Calculated properties

Formula	Space group	Method	Remark	Formation energy [eV per atom]
AgGaS4Zn2	I-42m, #121	SevenNet-0 (machine-learned potential)	-	-0.65
AgGa3Sr2	P-6m2, #187	DFT-r2SCAN	-	-0.46
Al2In2NSb3	Pmm2, #25	DFT-r2SCAN	-	-0.05
AgMg3Si2Y3	P-62m, #189	rSCAN	doubtful: it includes the strain energy of another functional's geometry	-0.62
Ni2RhTa	I-4m2, #119	MACE-MPA-0 (machine-learned potential)	-	-0.42
ordered Hf0.5Zr0.5N	I4_1/amd, #141	DFT-PBEsol	-	-1.91
L21 Ag2InSc	-	DFT-r2SCAN	-	-0.35
In3NbTe2	I4/mmm, #139	DFT-PBEsol	-	0.30
In4NP2Sb	P3m1, #156	SCAN	doubtful: it includes the strain energy of another functional's geometry	-0.03
BeS2TeZn2	Imm2, #44	DFT (LDA)	doubtful: it includes the strain energy of another functional's geometry	-0.69
HgMg2S4Zn	I-42m, #121	DFT-PBEsol	-	-0.96
CaRa3Se3Sr2Te3	Cm, #8	DFT-PBEsol	-	-1.80